Computed values

| formula | symmetry | case | theory | shear modulus [GPa] | Young's modulus [GPa] |
|---|---|---|---|---|---|
| Zr3Si2 | #127 | - | DFT (PBE) | 88 | 217 |
| HgReV6 | #200 | - | r2SCAN meta-GGA | 92 | 241 |
| NiIn2Sn | P-3m1 | - | r2SCAN meta-GGA | 40 | 101 |
| Nb2N3 | #62 | - | DFT (PBE) | 115 | 307 |
| α-Rb2Te | #62 | - | r²SCAN+rVV10 | 6 | 15 |
| Bi4PtPd5 | #25 | - | r2SCAN meta-GGA | 16 | 46 |
| PtIrPrB | #153 | spin-restricted | DFT (PBE) | 42 | 116 |
| Nb3N2 | #167 | - | r2SCAN meta-GGA | 129.5 | 338 |
| C15 Ir2Lu | - | - | r2SCAN meta-GGA | 101.4 | 265 |
| In5Au2Ag3Se10 | #1 | - | r²SCAN+rVV10 | 11 | 30 |
| WVTa | #107 | - | r2SCAN meta-GGA | 46.1 | 130 |
| CaC2-type LuC2 | - | - | r2SCAN meta-GGA | 50.9 | 135 |
| chalcopyrite AlCuS2 | - | - | r²SCAN+rVV10 | 38 | 100 |
| CoRhPt2Sn4 | P2/m | - | r2SCAN meta-GGA | 50 | 133 |
| RhOsS3 | R32 | - | r2SCAN meta-GGA | 83 | 213 |
| Tl2SeO4 | #164 | - | r²SCAN+rVV10 | 8 | 23 |
| Ni4B3 | #15 | - | DFT (PBE) | 91 | 240 |
| CaSi5P5F2 | R3m | - | r²SCAN+rVV10 | 30 | 74 |
| Al4BeTi2Si | #123 | - | r2SCAN meta-GGA | 88 | 213 |
| BiAgCa | #186 | - | r²SCAN+rVV10 | 28 | 72 |
| GaLiO2 | #141 | - | r2SCAN meta-GGA | 101 | 246 |
| Cr3O8B2 | #2 | - | DFT (PBE) | 103 | 258 |
| FeTiSi | #189 | - | DFT (PBE) | 82 | 212 |
| Au4ZrMg3 | #229 | - | r2SCAN meta-GGA | 35 | 94 |
| GaNiHf | #187 | - | DFT (PBE) | 59 | 155 |
| RbAlF4 | P4/mbm | - | r²SCAN+rVV10 | 39 | 96 |
| ZrTiB4 | P6/mmm | - | DFT (PBE) | 241 | 545 |
| Au2LaSrSi2 | #187 | spin-restricted | r2SCAN meta-GGA | 37 | 96 |
| ZnLiPS4 | #80 | - | r2SCAN meta-GGA | 10 | 26 |
| PbB2O3F2 | #157 | - | r²SCAN+rVV10 | 65 | 156 |
| Ba(OH)2·H2O | #26 | - | r²SCAN+rVV10 | 18 | 48 |
| Ag2Pd12Ni3Ba2 | #166 | - | r2SCAN meta-GGA | 41 | 110 |